1. ordered In0.8Ga0.2As [R-3m, rhombohedral]: MACE-MPA-0 (machine-learned potential) V/N 23 A^3/atom
2. Nb1 S4 W1 [P2/m, monoclinic]: r2SCAN+rVV10 (remark: doubtful: the result may have an error that comes from the set-up or the analysis) optical reflectance for 589 nm light 26.27 %, refractive index at a wavelength of 589 nm 1.398, extinction coefficient at 589 nm 1.354
3. Al1 Co4 Ge1 Mn2 [R-3m, rhombohedral]: r2SCAN DOS within ~0.2 eV of EF 0.416 states/eV per atom, near-EF spin polarization 62.34 %, isotropic shear modulus μ (Hill approximation) 115.6 GPa, Hill-averaged Young's modulus 291.7 GPa, stiffness matrix element C11 386.6 GPa, stiffness matrix element C12 127.1 GPa
4. Be1 Mg1 Se4 Zn2 [C2, monoclinic]: PBEsol energy relative to the ordered I-42m structure 8.731 meV atom⁻¹
5. Ba1 Pt2 Si1 [Pmmn, orthorhombic]: MACE-MPA-0 (machine-learned potential) isotropic shear modulus μ (Hill approximation) 24.82 GPa, Hill-averaged Young's modulus 67.53 GPa, VRH Poisson's ratio 0.360, longitudinal sound speed in the polycrystalline material 3.389 km/s, transverse wave speed cT in a polycrystalline solid 1.584 km/s, elastic Debye temperature θD 185.9 K
6. Se4 Sn1 W1 [C2/m, monoclinic]: LDA DOS within ~0.2 eV of EF 0.394 states/eV per atom
7. V2MoPb [Ama2]: HSE06 DOS within ~0.2 eV of EF 0.236 states/eV per atom
8. BaAl2Zr2O8 [P-3]: HSE06 computed direct gap Eg,dir 6.057 eV
9. Li1 Pd5 [Cmmm, orthorhombic]: r2SCAN volumetric mass density 10.30 g/cm3, average nearest-neighbor distance 2.713 Å, lattice parameter a 3.846 Å, b lattice parameter 11.72 Å, length of lattice vector c 3.856 Å, mean distance d_avg of the 12 nearest atoms from the Li site 2.721 Å
10. Ge1 N8 Si4 Zr1 [I-4, tetragonal]: LDA (remark: doubtful: it includes the strain energy of another functional's geometry) formation energy -1.2 eV atom⁻¹
11. Mo4Ir3Ni3 [P3m1]: PBEsol DOS within ~0.2 eV of EF 1.232 states/eV per atom, near-EF spin polarization -2.55 %, max. atomic spin moment ms 0.208 μB
12. Cd1 Pd6 Sb1 [P4/mmm, tetragonal]: N12 V/N 16 A^3/atom
13. Ta11 W1 [Cmmm, orthorhombic], +3% (001) biaxial strain: BEEF-vdW DOS within ~0.4 eV of EF 1.282 states/eV per atom
14. RhAl2 [I4/mmm]: PBEsol formation energy -0.8 eV atom⁻¹
15. Si1 Zr2 [P4/nmm, tetragonal]: r2SCAN stiffness matrix element C33 284.5 GPa, stiffness matrix element C44 76.21 GPa, VRH Poisson's ratio 0.275, longitudinal sound speed in the polycrystalline material 5.934 km/s, transverse wave speed cT in a polycrystalline solid 3.305 km/s, elastic Debye temperature θD 406.2 K
16. NbGeO4 [Cmmm], -1% biaxial strain in the (001) plane: r2SCAN lattice parameter a 6.481 Å, b lattice parameter 6.589 Å, length of lattice vector c 2.931 Å, volumetric mass density 6.090 g/cm3, average nearest-neighbor distance 1.902 Å, shortest bond length from Nb to its first coordination sphere 1.999 Å
17. CaCuZn2Se4 [I-42m], +2.4% uniaxial strain along [110], other dimensions held: PET-MAD-S 1.6 (machine-learned potential) elastic strain energy 2.951 meV atom⁻¹, axial stress under uniaxial loading (tensile positive) 1.576 GPa
18. La2 Ni4 Tl3 Zn1 [P-4m2, tetragonal]: vdW-DF computed VBM–CBM gap 0.0 eV
19. Pt1 Rh2 Sc3 [P4/mmm, tetragonal]: HISS stiffness matrix element C11 125.1 GPa, stiffness matrix element C12 228.4 GPa, stiffness matrix element C13 122.4 GPa, stiffness matrix element C33 212.0 GPa, stiffness matrix element C44 60.49 GPa
20. Ag5 Al2 Ca2 [P4/mmm, tetragonal]: LDA lowest q = 0 optical phonon frequency ν_opt (minus sign if imaginary) 27.71 cm-1
21. BiWN3 [R3c]: PET-OMat-S (machine-learned potential) V/N 13 A^3/atom
22. Pb3 S4 Te2 Zn3 [P3m1, trigonal]: AM05 V/N 28 A^3/atom
23. Cu4 La3 Sn4 [I-43m, cubic]: PBEsol DOS within ~0.4 eV of EF 0.621 states/eV per atom
24. U2NiZnSn2 [P-6m2], +3% biaxial strain in the (0001) plane: HSE06 net magnetic moment μ 1.0 μB/atom